Computed values

CH_S defect in free-standing single-layer 2H-WS₂ by rev-vdW-DF2 (remark: a carrier spreads over the cell; a lower bound, as the guest's own compounds aren't counted; not checked against measurements) => formation energy of the neutral defect under W-rich conditions, with C from graphite and H from H₂ gas 1.24 eV, formation energy of the neutral defect under S-rich conditions, with C from graphite and H from H₂ gas 2.48 eV
substrate-free 1L 2H-WSe₂ containing an intralayer Pd interstitial by r2SCAN+rVV10 (remark: the same atoms are lower as another defect; not checked against measurements) => uncharged-defect formation energy (μ_Pd from bulk fcc Pd) 5.42 eV
Se-site Ti in free-standing 2H-MoSe₂ single layer by r2SCAN+rVV10 (remark: not checked against measurements) => formation energy when neutral (from hcp Ti and solid Se) 2.54 eV
carbon–nitrogen-vacancy complex, with carbon on the boron sublattice, in a free-standing hexagonal BN monolayer by hybrid DFT (HSE06) (remark: not checked against measurements) => formation energy when neutral (from graphite, α-B and N2 gas) 10.30 eV
Mo-site Sc in free-standing 2H-MoS₂ single layer by r2SCAN+rVV10 (remark: not checked against measurements) => neutral defect formation energy referenced to hcp Sc and bcc Mo 0.33 eV
tantalum atom replacing molybdenum next to a missing tellurium atom in a free-standing 2H-MoTe₂ monolayer by r2SCAN+rVV10 (remark: not checked against measurements) => formation energy when neutral (from bcc Ta, bcc Mo and solid Te) 2.25 eV
free-standing pentagonal PdS₂ ML with P on one S site by r2SCAN+rVV10 (remark: a lower bound, as the guest's own compounds aren't counted; not checked against measurements) => ΔHf of the neutral defect, S-rich, P referenced to black P 0.55 eV, ΔHf of the neutral defect, Pd-rich, P referenced to black P 0.22 eV
V_O in free-standing monolayer SnO by hybrid DFT (HSE06) (remark: not checked against measurements) => ΔHf(q = 0) vs O₂ gas 4.09 eV, E_f (q = 0, Sn-rich) 1.74 eV, E_f (q = 0, O-rich) 4.09 eV